Computed values

HfZrO4 (space group Pc), -2.4% biaxial strain in the (001) plane by CHGNet 0.3.0 (machine-learned potential) => energy relative to the unstrained cell 14.48 meV/atom, mean in-plane stress, positive in tension -8.373 GPa
TlTi5S8 (space group #12), +2.4% (001) biaxial strain, out-of-plane dimension fixed by r2SCAN meta-GGA => energy relative to the unstrained cell 8.842 meV/atom, mean in-plane stress, positive in tension 3.311 GPa
HfTiZr2O8 (space group #111), uniaxial strain ε = -1% along [001] by DFT (PBEsol) => energy relative to the unstrained cell 1.123 meV/atom, uniaxial stress, positive in tension -3.407 GPa
calcium fluoride (CaF2) (space group #225), ε_biax = +1% in the (001) plane by WC => energy relative to the unstrained cell 1.643 meV/atom, mean in-plane stress, positive in tension 1.899 GPa
SnGeSi (space group C2/m), -0.5% biaxial strain in the (001) plane by SevenNet-l3i5 (machine-learned potential) => energy relative to the unstrained cell 0.364 meV/atom, mean in-plane stress, positive in tension -0.450 GPa
HgZnSSe (space group #156), ε_biax = +1.6% in the (0001) plane by r2SCAN meta-GGA => energy relative to the unstrained cell 3.756 meV/atom, mean in-plane stress, positive in tension 1.520 GPa
Sr2ZrTiO6 (space group I4/m), +0.5% uniaxial strain along [001] by PET-MAD-S 1.6 (machine-learned potential) => energy relative to the unstrained cell 0.245 meV/atom, uniaxial stress, positive in tension 1.264 GPa
shcherbinaite (vanadia), ε_biax = +1.5% in the (100) plane by SevenNet-0 (machine-learned potential) (remark: doubtful: it relaxed to a cell whose proportions differ from the given one's by over 8%) => energy relative to the unstrained cell 1.237 meV/atom, mean in-plane stress, positive in tension 0.900 GPa
ZrS2 (space group P21/c), -1.2% biaxial strain in the (001) plane by MACE-MPA-0+D3(BJ) (machine-learned potential) => energy relative to the unstrained cell 2.693 meV/atom, mean in-plane stress, positive in tension -1.821 GPa
VSSe, two-dimensional crystal, -0.5% equibiaxial in-plane strain by SevenNet-0 (machine-learned potential) => energy relative to the unstrained cell 0.252 meV/atom, mean in-plane stress, positive in tension -0.270 N/m
ordered ZnSe0.8Te0.2 (space group #119), ε_biax = +2% in the (100) plane by Stillinger-Weber (force field) => energy relative to the unstrained cell 7.450 meV/atom, mean in-plane stress, positive in tension 2.434 GPa
NiCo3Si8 (space group #65), ε_biax = +0.8% in the (010) plane by CHGNet 0.3.0 (machine-learned potential) => energy relative to the unstrained cell 0.340 meV/atom, mean in-plane stress, positive in tension 0.548 GPa